Computed values

crystal  system  theory  remark  result
amorphous SiO2 on amorphous InGaZnO4  added N atom (bonded to 1 Si at 1.70 Å, 2 Zn at 1.95 to 2.20 Å and 1 In at 2.13 Å; 0.3 Å into the amorphous InGaZnO4 from the interface) at an O vacancy with 2 N in place of 2 O beside it (charge 0; 1.0 Å into the amorphous InGaZnO4 from the interface) in a stack  PBEsol ΔSCF on HSE06 geometries  atoms' shifts narrowly missed their lab check; one small model of the interface; includes a wider rearrangement of the stack  core-level N 1s binding energy (from the valence band maximum of amorphous InGaZnO4, calibrated to one measured line) 395.01 eV
bare GaAs(110) surface  N atom (bonded to 2 C and Hf; one of 2 alike) of intact adsorbed Hf(NMe2)4, coverage 0.74 per nm²  r2SCAN ΔSCF on r2SCAN+rVV10 geometries  its lab check passed, but had no case like this  core-level N 1s binding energy (from the vacuum level of the adsorbate-free surface, calibrated to one measured line) 403.15 eV